Simulation summary

hafnium dioxide in Pca2₁, interstitial H complexed with a Ti atom occupying a Hf lattice site (Hᵢ–Ti_Hf), charge +1, C1 symmetry, local vibrational mode: the 2nd highest of 3, a bend or wag of H across its bond to O | RPBE at r²SCAN's lattice | harmonic frequency ω: 971 1/cm
initially bare Si(111), with adatoms and rest atoms (2×2), after adsorbing 5.9 HBr per nm², 1.53 nm² cell | r²SCAN+rVV10 (remark: a rebuilt layer, which a real surface needn't reach) | pre-modification mean Bader charge of surface Si that becomes bonded to 1 added H: 0.03 e | mean QTAIM (Bader) atomic charge of surface Si in the modified surface, 1 added H attached: 0.76 e | average initial length of the Si–Si back bonds left unbroken by the modification, for surface Si atoms that bond to 1 added H: 2.383 angstrom | mean Si–Si back-bond length after modification, intact back bonds of surface Si bonded to 1 added H: 2.345 angstrom